DFT results

* isolated slab with 6 metal-atom layers built from bulk P42/nmc Hf0.5Zr0.5O2 in the (001) orientation, Miller indices referred to a 3.6 × 3.6 × 5.2 Å cell, alternating Hf and Zr planes, 2 O adsorbed as peroxide per 26 Å² cell on each surface: r2SCAN+rVV10 (remark: not checked against measurements) surface stress component parallel to the 5.06 Å lattice vector (positive = tensile) -0.98 N/m, tension-positive surface stress at right angles to the cell's 5.06 Å side -0.79 N/m, shear surface stress abs(f12) (axis 1 along the 5.06 Å lattice vector) 2.91 N/m